First-principles data

With r2SCAN+rVV10, we obtain for SbH3SO4F6 (P-1) a bulk modulus K of 15 GPa.

With r2SCAN+rVV10, we obtain for BaNiSb (P213) an absorption cross section per unit volume of a small sphere in water from 400 to 700 nm of 23 μm²/μm³ and an absorption cross section per unit volume of a small sphere in water from 700 to 1350 nm of 5.8 μm²/μm³.